DFT results

α-cristobalite SiO2(101) surface with 4.9 single silanol groups/nm², reaction O-AlMeCl* + H → O-AlMe* + HCl (ligand's removal by a hydrogen atom; following O-H* + AlMe2Cl → O-AlMeCl* + CH4; the grafted Al is bonded to one O and one OH of the surface), 1.63 nm² cell | RPBE//r2SCAN+rVV10 (remark: not checked against measurements) | activation barrier (from the adsorbed state): 0.80 eV | transition-state energy (relative to the separated reactants): 0.88 eV | reverse barrier (from the adsorbed products): 0.34 eV | overall barrier (largest rise from any state to a later one, desorption included): 0.88 eV